Computed values

Crystal  Space group  Method  E_form [eV/atom]  observed
CaGe(BO3)2  R-3  r2SCAN  -2.60  -
Li2B4O7  I4_1cd  r2SCAN  -2.59  formation enthalpy = -804 kcal/mol, or -2.68 eV/atom (298 K)